## C$_3$Cd$_2$N$_6$Zn (C2/m), +1% equibiaxial strain in (010)
HSE06+BSE results
refractive index at 589 nm with excitons: 2.183

## HNaS (I4/m), -2.4% equibiaxial strain in (001)
G0W0+BSE results
refractive index at 589 nm with excitons: 2.015

## ordered Mg$_{0.6}$Cd$_{0.4}$O (Immm)
HSE06+BSE results
refractive index at 589 nm with excitons: 2.103

## Al$_2$O$_3$ (R3m), +3% equibiaxial strain in (0001)
HSE06+BSE results
refractive index at 589 nm with excitons: 1.867
measured: unstrained Al2O3 (phase not stated): refractive index 1.76 (at 500 nm, bulk)

## zinc-blende AlAs (F-43m), -1% biaxial strain in the (111) plane
HSE06+BSE results
refractive index at 589 nm with excitons: 3.325
measured: unstrained AlAs (F-43m): refractive index 3.11 (at 633 nm)

## GeO2 (I41/amd)
HSE06+BSE results
refractive index at 589 nm with excitons: 1.936
measured: GeO2 (hexagonal, P3121): refractive index 1.71

## rock-salt AlN, at 10 GPa
HSE06+BSE results
refractive index at 589 nm with excitons: 2.340
measured: AlN (P63mc) at ambient pressure: refractive index 2.15 (at 413.3 nm)

## CaSnO3 (Imma)
HSE06+BSE results
refractive index at 589 nm with excitons: 2.026

## Be$_3$CdSe$_4$ (P$\bar{4}$3m)
G0W0+BSE results
refractive index at 589 nm with excitons: 2.601

## andalusite (Al$_2$O$_5$Si)
HSE06+BSE results
refractive index at 589 nm with excitons: 1.685
measured: refractive index 1.63 (andalusite, mean of principal indices)

## Br$_2$O$_2$Sr$_2$Zn (C2/m), fixed Sr$_2$ZnO$_2$I$_2$ cell
HSE06+BSE results
refractive index at 589 nm with excitons: 2.028

## Al$_2$InO$_6$Sc (P$\bar{3}$m1)
HSE06+BSE results
refractive index at 589 nm with excitons: 1.995

## AlBN$_2$ (P$\bar{4}$m2), at 7.5 GPa
HSE06+BSE results
refractive index at 589 nm with excitons: 2.266

## macedonite (O$_3$PbTi), -0.75% uniaxial strain parallel to [110]
HSE06+BSE results
refractive index at 589 nm with excitons: 2.630
measured: unstrained O3PbTi (P4mm): refractive index 2.6977 (at 589 nm)

## AsK$_2$NbO$_6$ (Fm$\bar{3}$m)
G0W0+BSE results
refractive index at 589 nm with excitons: 2.220

## antifluorite Li$_2$Te
HSE06+BSE results
refractive index at 589 nm with excitons: 2.546

## B$_2$S$_6$SiSr (P1)
G0W0+BSE results
refractive index at 589 nm with excitons: 2.464

## ordered LiGaSe$_{1.5}$Te$_{0.5}$ (C2), +2% equibiaxial strain in (010)
HSE06+BSE results
refractive index at 589 nm with excitons: 2.874

## Al$_2$Se$_4$Te (I4/m), -3% uniaxial deformation along [110], cell otherwise fixed
G0W0+BSE results
refractive index at 589 nm with excitons: 3.144

## GeNO$_2$Y (Imma)
HSE06+BSE results
refractive index at 589 nm with excitons: 2.404

## GeMg$_2$O$_4$ (Fd$\bar{3}$m), +3.6% uniaxial deformation along [001], cell otherwise fixed
HSE06+BSE results
refractive index at 589 nm with excitons: 1.864
measured: unstrained GeMg2O4 (spinel, Fd-3m): refractive index 1.768 (at 589 nm)

## LaO$_6$PbSb (P312), at 20 GPa
G0W0+BSE results
refractive index at 589 nm with excitons: 1.983

## ordered Sc$_{0.25}$Ga$_{0.25}$Al$_{0.5}$N (Cmmm), +2.4% uniaxial strain parallel to [100]
HSE06+BSE results
refractive index at 589 nm with excitons: 2.574

## ordered Mg$_{0.5}$Zn$_{0.5}$O (P$\bar{6}$m2), at 4 GPa
HSE06+BSE results
refractive index at 589 nm with excitons: 1.968

## 3R-AgGaO$_2$, strained +4.5% in shear between [11$\bar{2}$0] and [0001]
HSE06+BSE results
refractive index at 589 nm with excitons: 2.521

## Ga$_2$O$_4$Sr (C2), fixed SrAl$_2$O$_4$ cell
HSE06+BSE results
refractive index at 589 nm with excitons: 1.852

## AlB4N5 (Imm2), at 3 GPa
HSE06+BSE results
refractive index at 589 nm with excitons: 2.152

## wurtzite BeS, +1.5% equibiaxial strain in (11$\bar{2}$0)
HSE06+BSE results
refractive index at 589 nm with excitons: 2.485

## MgO, strained +3% in shear between [001] and [110]
HSE06+BSE results
refractive index at 589 nm with excitons: 1.853
measured: unstrained MgO (periclase, Fm-3m): refractive index 1.74 (visible light)

## ordered SrS$_{0.5}$Se$_{0.5}$ (P4/mmm), -0.75% equibiaxial strain in (110)
HSE06+BSE results
refractive index at 589 nm with excitons: 2.460

## ScAl2N3 (Immm)
HSE06+BSE results
refractive index at 589 nm with excitons: 2.568

## CCuNSe (R3m)
G0W0+BSE results
refractive index at 589 nm with excitons: 2.353